Computed values

Calculations on tetragonal MoNi₁₂Ga₃ (space group P4/mmm) with r2SCAN meta-GGA yield a distance between the nearest nickel and gallium atoms of 2.47 Å, a dNN(Ni–Ni) of 2.49 Å and a distance between the nearest molybdenum and nickel atoms of 2.51 Å.